Simulation summary

Ga2Se3 (P61), +1% biaxial strain in the (10-10) plane, other dimensions held; DFT-r2SCAN; electron effective mass 0.18 m_e
triclinic C14H4S12 (P-1); DFT (LDA); electron effective mass 2.54 m_e
YAgSSe (P21), at 2 GPa; optB88-vdW; electron effective mass 0.43 m_e
SrCaMgPAs (Cmc21); DFT-PBEsol; electron effective mass 0.32 m_e
orthorhombic C4H6N2Se2Ge (Pmmn); DFT-r2SCAN; electron effective mass 1.81 m_e
Ba4Al6O12Se (I-43m); DFT-r2SCAN; electron effective mass 0.41 m_e
monoclinic C12H14N2O2Te4 (P21/c); r2SCAN+D3(BJ); electron effective mass 2.45 m_e
CsK2TlCl4 (P2/m), +0.5% biaxial strain in the (010) plane; DFT-r2SCAN; electron effective mass 0.72 m_e
rhombohedral CuLuTe2 (R-3m); TASK; electron effective mass 0.30 m_e
monoclinic CsKI2O6 (Pm), (001) in-plane biaxial strain of -0.75%; DFT-PBEsol; electron effective mass 0.48 m_e
cubic CsRbNaYCl6 (F-43m), (001) in-plane biaxial strain of -2.4%; DFT-r2SCAN; electron effective mass 1.38 m_e
orthorhombic Sn3GeO8 (Pmmm), (010) in-plane biaxial strain of +1%; DFT-r2SCAN; electron effective mass 0.20 m_e
C5H5BrClN (Pca21), at 2 GPa; rVV10; electron effective mass 2.74 m_e
cubic Cs2LiNF6 (Fm-3m), external pressure of 6 GPa; DFT (LDA); electron effective mass 1.73 m_e
tetragonal MnCl2 (P4/nbm); DFT-HSE06; electron effective mass 0.76 m_e
orthorhombic C26H18N4Ni (Cmc21); DFT-r2SCAN; electron effective mass 2.15 m_e